Computed values

Mg2STe (space group P3m1), -3% uniaxial strain parallel to [0001] by HSE06 → mean transverse strain 0.953 %
LaAuSi2 (space group R-3m) by LDA → density of states within about 0.2 eV of the Fermi level 0.208 states/eV per atom, mean Fermi velocity 4.580 10⁵ m/s